DFT results

At the PBEsol level, La4Ag3Zn (P4/mmm) (at 8 GPa) shows a density of states within about 0.2 eV of the Fermi level of 0.938 states/eV per atom.
At the HSE06 level, VCo2Zn (P4/mmm) (+3% shear strain between [110] and [001]) shows a density of states within about 0.2 eV of the Fermi level of 0.574 states/eV per atom, a mean Fermi velocity of 2.933 10⁵ m/s, an energy relative to the unstrained cell of 2.708 meV/atom and a shear stress of 2.572 GPa.